DFT results

| Crystal | Symmetry | Case | Functional | Result |
|---|---|---|---|---|
| Mn₂HfBa₃O₉ | P3̄m1, trigonal | sheared by +1.5% between the [0001] and [112̄0] axes | r²SCAN | mean NN distance 2.107 angstrom; minimum first-shell coordination distance d_min of Ba 2.738 angstrom; distance from barium to the furthest atom in its first coordination sphere 2.903 angstrom |
| Ge₃SbO₄F₃ | R3, rhombohedral | fixed Ge₃PO₄F₃ cell | r²SCAN+rVV10 | mean NN distance 1.876 angstrom; mean distance between the antimony site and the 4 closest atoms 1.880 angstrom |
| Pt₆TiY | P4/mmm, tetragonal | sheared by +3.38% between the [110] and [001] axes | r²SCAN | mean NN distance 2.745 angstrom; minimum first-shell coordination distance d_min of Y 2.838 angstrom; distance from yttrium to the furthest atom in its first coordination sphere 2.967 angstrom |
| InCd₂LiSe₄ | I4̄2m, tetragonal | +3% biaxial strain parallel to (001), zero out-of-plane strain | HSE06 | mean NN distance 2.649 angstrom; minimum first-shell coordination distance d_min of Li 2.668 angstrom; distance from lithium to the furthest atom in its first coordination sphere 2.668 angstrom |
| ZnPbMg₂Te₄ | Cm, monoclinic | fixed Mg₂CdZnTe₄ cell | PBEsol | mean NN distance 2.737 angstrom; mean distance between the lead site and the 4 closest atoms 3.017 angstrom |
| NiAs-type PdTe | - | sheared by +2.25% between the [0001] and [11̄00] axes | r²SCAN | mean NN distance 2.787 angstrom; minimum first-shell coordination distance d_min of Pd 2.784 angstrom; distance from palladium to the furthest atom in its first coordination sphere 2.871 angstrom |
| Pt₂Sn₂TaSe₁₀ | P3̄m1, trigonal | +1.6% [11̄00] uniaxial strain, lateral dimensions fixed | r²SCAN+D3(BJ) | mean NN distance 2.608 angstrom; minimum first-shell coordination distance d_min of Sn 2.686 angstrom; distance from tin to the furthest atom in its first coordination sphere 2.705 angstrom |
| Zr₂GeC | P6₃/mmc, hexagonal | fixed Zr₂PbC cell | r²SCAN | mean NN distance 2.548 angstrom; mean distance between the germanium site and the 12 closest atoms 3.260 angstrom |
| Sn₃Cd₃Se₅Te | C2/m, monoclinic | fixed Pb₃Sn₃Se₅Te cell | r²SCAN | mean NN distance 2.892 angstrom; mean distance between the cadmium site and the 6 closest atoms 3.089 angstrom |
| NaInAs | C2/m | +1% biaxial strain in the (001) plane, other dimensions held | PBEsol | mean NN distance 2.817 angstrom; minimum first-shell coordination distance d_min of In 2.715 angstrom; distance from indium to the furthest atom in its first coordination sphere 2.884 angstrom |
| ZnRu₄Hf₃ | R3̄m, rhombohedral | +3% biaxial strain parallel to (0001), zero out-of-plane strain | r²SCAN | mean NN distance 2.681 angstrom; minimum first-shell coordination distance d_min of Ru 2.659 angstrom; distance from ruthenium to the furthest atom in its first coordination sphere 3.245 angstrom |
| MoSi2-type PdTi₂ | I4/mmm, tetragonal | sheared by +1.5% between the [100] and [001] axes | r²SCAN | mean NN distance 2.718 angstrom; minimum first-shell coordination distance d_min of Pd 2.718 angstrom; distance from palladium to the furthest atom in its first coordination sphere 2.752 angstrom |
| delafossite AgAlO2 | R-3m | +1.5% uniaxial strain along [11-20], other dimensions held | HSE06 | mean NN distance 1.964 angstrom; minimum first-shell coordination distance d_min of O 1.918 angstrom; distance from oxygen to the furthest atom in its first coordination sphere 2.105 angstrom |
| Ru₂LaBaO₆ | P4/mmm, tetragonal | fixed BaLaFe₂O₆ cell | r²SCAN | mean NN distance 2.109 angstrom; mean distance between the ruthenium site and the 6 closest atoms 1.965 angstrom |
| BaSiF₆ | R3̄, rhombohedral | fixed SrSiF₆ cell | r²SCAN | mean NN distance 1.827 angstrom; mean distance between the barium site and the 6 closest atoms 2.751 angstrom |
| In8AlGaP6Bi4 | C2 | on the lattice of In8AlGaP6Sb4 | r²SCAN | mean NN distance 2.597 angstrom; mean distance between the bismuth site and the 4 closest atoms 2.780 angstrom |